Simulation summary

Crystal & Symmetry & Case & Functional & Remark & Result \\
\hline
ZrSc$_6$S$_8$ & No. 225 & point defect Zr$_{S}^{0}$ (5-fold site), 30 atoms per supercell & HISS & - & near-Fermi-level density of states (DOS, window half-width ≈ 0.4 eV) 0.394 states/eV per atom \\
BiMnCuSe$_3$ & No. 11 & (010) slab, 3.9 Å thick & HSE06 hybrid DFT & not the ground state & CBM depth below vacuum 4.01 eV \\
HgZnMg$_6$Se$_6$Te$_2$ & No. 8 & - & PET-OMAD-S (machine-learned potential) & - & polycrystalline shear wave velocity 1.778 km/s; elastic Debye temperature θ$_D$ 197.4 K \\
cubic perovskite MoBaO$_3$ & - & point defect Ge$_{Mo}$, x_Ge = 14.3% & MGGAC & - & near-Fermi-level density of states (DOS, window half-width ≈ 0.4 eV) 0.337 states/eV per atom \\